Simulation summary

[DFT-r2SCAN] V3S2Se4 (space group P-3m1): electronic DOS in a window of about ±0.2 eV centered on the Fermi energy = 0.487 states/eV per atom, near-EF spin polarization = 82.23 %, maximum local spin moment = 1.248 μ_B